Calculated properties

formula & symmetry & method & result \\
\hline
CdIrNiGa & F-43m & DFT (r2SCAN) & lowest optical phonon frequency at Γ (imaginary shown as negative) 127.1 1/cm \\
ZnAl$_2$SnN$_4$ & I$\bar{4}$2m & PET-MAD-S 1.6 (machine-learned potential) & lowest optical phonon frequency at Γ (imaginary shown as negative) 176.8 1/cm \\
Sc$_2$AuAl$_4$Ge$_2$ & I4/mmm & PET-OMat-S (machine-learned potential) & lowest optical phonon frequency at Γ (imaginary shown as negative) 56.88 1/cm \\
Zr$_2$CoNiSb$_2$ & P$\bar{4}$m2 & DFT (PBEsol) & lowest optical phonon frequency at Γ (imaginary shown as negative) 93.70 1/cm \\
SrAg4Zn & P-6m2 & HISS & lowest optical phonon frequency at Γ (imaginary shown as negative) 55.18 1/cm \\
Ge3Si3N8 & R3 & DFT (PBEsol) & lowest optical phonon frequency at Γ (imaginary shown as negative) 171.0 1/cm; ε$_∞$ (isotropic average) 5.187; static refractive index n(0) averaged over directions 2.277; birefringence (n$_e$ − n$_o$) 0.011 \\
Zn7S3Te4 & R3m & SevenNet-0 (machine-learned potential) & lowest optical phonon frequency at Γ (imaginary shown as negative) 18.89 1/cm \\
Cd$_7$HgSe$_7$Te & P3m1 & Stillinger-Weber (force field) & lowest optical phonon frequency at Γ (imaginary shown as negative) 23.11 1/cm \\